First-principles data

HISS gives a vacant O site near the interface of orthorhombic-phase HfO₂(100) on amorphous SiO₂ (5.8 Å into the orthorhombic HfO2 from interface 1, at a site bonded to 3 Hf, Fermi level at the VBM of orthorhombic HfO2, against O2 molecules) (remark: one site in one model; not checked against measurements) a defect formation energy E_f for q = +2 of -2.06 eV, a defect formation energy E_f for q = +1 of 2.23 eV, a defect formation energy E_f for q = 0 of 6.99 eV, a defect formation energy E_f for q = -1 of 13.08 eV and a defect formation energy E_f for q = -2 of 19.20 eV.
RPBE//rev-vdW-DF2 gives NO on CH₂CHCH₂/Rh(111) at a precoverage of 3.0 CH₂CHCH₂/nm² (1.01 nm² surface supercell) (remark: the same calculation in rev-vdW-DF2 missed its lab check on clean surfaces) an Ead (negative = bound) of -1.84 eV and a ΔΔE_ads vs. clean surface (positive = weaker binding) of 0.17 eV.